Calculated properties

| crystal | system | method | remark | ²⁹Si isotropic hf coupling (A_xx + A_yy + A_zz)/3 [MHz] | anisotropic part b of the silicon-29 hyperfine interaction (where A∥ = a + 2b) [MHz] |
|---|---|---|---|---|---|
| β-N4Si3 | v_Si, charge 0, spin 1, about Cs symmetry, nucleus: Si with 4 N at 1.71 to 1.74 Å, 1.71 Å from the atom with the most spin, mean of 2 alike | DD-PBE0 on HSE06 geometries | the isotropic part lacks core polarization | 14.7 | -0.34 |
| c-Si | C_Si-H_i, charge 0, spin 1/2, about C3v symmetry, nucleus: Si with 4 Si at 2.35 to 2.36 Å, 5.68 Å from the atom with the most spin, mean of 3 alike | DD-PBE0 on HSE06 geometries | the isotropic part lacks core polarization | -24.7 | -2.30 |
| alpha-quartz O2Si | Al_Si-F_O, charge +1, spin 1/2, about C1 symmetry, nucleus: Si with 4 O at 1.60 to 1.63 Å, 3.65 Å from the atom with the most spin | r²SCAN on HSE06 geometries | HSE06, which gave the structure, may spread the hole too far; the isotropic part lacks core polarization | 14.1 | -0.33 |
| 3C-CSi | v_Si-H_i, 3C polytype, charge -1, spin 1, about C3v symmetry, nucleus: Si with 4 C at 1.83 to 1.91 Å, 1.83 Å from the atom with the most spin, mean of 6 alike | HSE06 | the isotropic part lacks core polarization | 11.2 | -0.45 |